Simulation summary

diamond(100)-(2×1), with one H on each dimer atom, after adsorbing 15.8 O per nm², removal of one surface atom as C(g), A = 1.01 nm² per surface cell | HSE06//r²SCAN+rVV10 (remark: not checked against measurements; an upper bound) | E_removal (easiest site found, any ligands from the surface) 9.87 eV
Pd2Al3 in P-3m1, C at a vacancy of Pd near Pd on Al's site, replacing one 2d Al atom | GGA-PBEsol (remark: not checked against measurements; a lower pair with a displaced host atom isn't counted) | ΔEf relative to the most stable C site (Pd-rich limit set by E_f = 0 for a native defect) 1.06 eV | ΔEf relative to the most stable C site (Al-rich limit set by E_f = 0 for a native defect) 2.56 eV | formation energy relative to the most stable C site, at the midpoint of the chemical potential range 1.81 eV